Rb3K3Hg3TeSe2 (#44) was studied in PBEsol (remark: doubtful), where its electron effective mass m* equals 0.43 mₑ.
Ba3NP (#194) was studied in r²SCAN+SOC, where its electron effective mass m* equals 0.36 mₑ.
Within r²SCAN, LaLi2InO4 (P-3m1) is found to have an electron effective mass m* of 0.40 mₑ.
PbSb2SnO6 (#146) was studied in HSE06, where its electron effective mass m* equals 0.42 mₑ.
K2InBiBr6 (#146) was studied in LDA, where its electron effective mass m* equals 0.54 mₑ.
Within r²SCAN, LiLuPdSn (#216) is found to have an electron effective mass m* of 0.48 mₑ.
Within MVS, Ag4In3GaO8 (#164) is found to have an electron effective mass m* of 0.33 mₑ.
Within AM05, CaSiF6 (#225) is found to have an electron effective mass m* of 0.62 mₑ.